First-principles data

formula	symmetry	case	functional	lattice constant a [Å]	lattice constant b [Å]	lattice constant c [Å]	mean distance from the doped site to its 4 nearest neighbours [Å]	change in volume per atom [%]
As$_4$Cd$_2$Ge	#62	Zn replacing Cd (Zn$_{Cd}$), 1 in 8	DFT (r2SCAN)	7.243	7.471	12.62	2.556	-1.618